Simulation summary

According to HSE06 on r²SCAN geometries, an O atom (bonded to 4 Zn; to 3 Zn without the defect; 3.90 Å from the defect) at an O vacancy (charge +2; the missing O was bonded to 1 Ga and 3 Zn; nearest metals Zn at 2.3 Å, Zn at 2.4 Å, Ga at 2.7 Å, Zn at 2.7 Å and Zn at 3.2 Å) in amorphous Ga-Zn oxide (Ga:Zn = 1:5) (remark: such values missed their lab check; a learned potential made the glass) has a ¹⁷O quadrupolar coupling constant C_Q of -2.71 MHz. According to ωB97M-V/SMD//B3LYP-D4, the third intermediate in the aqueous cleavage of the Si-N bond of Si(NH2)3-N(CH3)SiH3 (a cluster model of SiCN) by OH⁻ (3 further explicit waters, etchant at 1 mol/L, associative path; at this point: adduct) has a Wiberg index of the scissile Si–N bond to the leaving group of 0.44, a central Si atomic charge (IAO) of 1.71 e, a net atomic charge of the leaving N from IAO population analysis of -0.82 e and a Si-O Wiberg bond order (new bond) of 0.70. At the RPBE-D3//r²SCAN+rVV10 level, adsorbed SiH$_{4}$ on a hydroxylated monoclinic HfO$_{2}$(-111) slab with 2.3 terminal OH, 2.3 bridging OH and 2.3 H$_{2}$O per square nanometre (intact molecule, surface coverage 0.76 nm^-2) (remark: not checked against measurements) shows a ΔE$_{ads}$ (negative means binding) of -0.31 eV. According to r²SCAN ΔSCF on r²SCAN+rVV10 geometries, a Mo atom (bonded to O and 4 Cl, and to Al and Ru of the surface) of intact adsorbed MoOCl4 on RuAl(110) (clean surface) (adsorbate coverage of 1.00 per nm²) (remark: not checked against measurements; at best metastable, as a reacted form is lower; less sure for a transition metal in a compound) has a ΔE$_{B}$(Mo 3d5/2) with Φ of the adsorbate-free surface added, referenced to the Mo site bonded to O and 4 Cl in gaseous MoOCl$_{4}$ of -6.74 eV, an initial-state part of the Mo 3d5/2 shift (relative to Mo bonded to O and 4 Cl in gaseous MoOCl4, after adding the adsorbate-free surface's work function) of -3.26 eV and a final-state (screening) part of the Mo 3d5/2 shift (relative to Mo bonded to O and 4 Cl in gaseous MoOCl4, after adding the adsorbate-free surface's work function) of -3.48 eV. According to RPBE//rev-vdW-DF2, the reaction Ti(CH3)2Cp2* → Ti(cyclo[CCHCHCHCH])(CH3)2(Cp)* + H* on Si-terminated TiSi(210) (axes b < c < a) (remark: this method puts whole depositions too far uphill) has a reaction energy relative to isolated adsorbed species, without coadsorbate interactions of 0.38 eV. According to DD-r²SCAN, a substitutional nitrogen impurity at the oxygen site complexed with a vacancy on the oxygen sublattice in IGZO in P2/m (ordered cations, at the O sites with nearest neighbours 2 Ga + 2 Zn (d$_{avg}$ = 1.99 Å) and 2 Ga + 2 Zn (d$_{avg}$ = 1.99 Å), spin moment 1 μB in the +2 charge state and 0 μB in the +1 charge state, with the +2 state in a metastable geometry) (remark: the pair isn't bound at some charges; such values missed their lab check) has a Franck–Condon energy E$_{FC}$ in final charge state +2, from the ground-state geometry of initial charge state +1 of 0.98 eV, a Huang–Rhys factor S for relaxation in charge state +2 from the geometry of charge state +1 of 30, an effective phonon energy at charge +2, +2/+1 configuration coordinate of 27 meV, a Franck–Condon energy E$_{FC}$ in final charge state +1, from the ground-state geometry of initial charge state +2 of 1.15 eV, a Huang–Rhys factor S for relaxation in charge state +1 from the geometry of charge state +2 of 31 and an effective phonon energy at charge +1, +2/+1 configuration coordinate of 33 meV. At the transition-state theory on optB88-vdW//r²SCAN+rVV10 level, the reaction Mo(MeCp)(CO)2(NO) → Mo(MeCp)(CO)2(NO)* (between the inhibitors; Mo(MeCp)(CO)2(NO) = dicarbonyl(methylcyclopentadienyl)(nitrosyl)molybdenum) at a full inhibitor layer of butanethiol (bound by BuSH → C4H9S* + ½ H2; 5.9 per nm²), less one molecule per cell, on bare Mo(110) (1.54 nm² cell, gas at 10 Pa) (remark: not checked against measurements; from a constrained structure, not a true saddle; the inhibitors move aside, over an unknown barrier; the top may be a constrained point on the way into the layer; with estimated vibrations) shows a decadic logarithm of the rate coefficient in s⁻¹ for reaction out of the adsorbed state at 250 °C of 0.8. At the r²SCAN+rVV10 level, Re single atom on pristine 1T-phase HfSe$_{2}$ monolayer, free-standing (at its landing site) (remark: this method missed its lab check) shows a vertical distance from the sheet midplane of 2.02 Å. According to a collision-limit estimate on PBE0-D3(BJ), the gas-phase reaction La(dmae)3 → La(dmae)2 + dmae (dmae: 2-dimethylaminoethoxo) (remark: not checked against measurements; the functionals disagree widely) has an upper bound on log10(k∞/s⁻¹) at 200 °C of -32.8, an upper bound on log10(k∞/s⁻¹) at 300 °C of -23.4 and an upper bound on log10(k∞/s⁻¹) at 400 °C of -16.8. At the r2SCAN level, H_i in amorphous Ga$_{2}$O$_{3}$ (-1 charge state, H–Ga bond length 1.54 Å, shortest H···O distance 2.48 Å) (remark: a learned potential made the glass; this method's wavenumbers just missed their lab check) shows a wavenumber of the stiffest harmonic H mode of 1999 cm⁻¹ and a q$_{Bader}$(H) of -0.41 e. According to transition-state theory on r²SCAN-D4//ωB97M-V, the gas-phase reaction Ti(iBu)4 → TiH(iBu)3 + Me2C=CH2 (remark: not checked against measurements; the saddle lies below the separated products) has a log10 k$_{uni}$ (s⁻¹) in the high-pressure limit at 200 °C of -0.4, a log10 k$_{uni}$ (s⁻¹) in the high-pressure limit at 300 °C of 1.8 and a log10 k$_{uni}$ (s⁻¹) in the high-pressure limit at 400 °C of 3.5. At the ωB97M-V//ωB97X-D3(BJ) level, the electron-induced dipolar dissociation of gaseous TiO(OH) into O⁻ and Ti(OH)⁺ (remark: not checked against measurements; unsure, as CCSD(T) disagrees) shows a thermochemical threshold E$_{th}$(0 K) of 11.70 eV.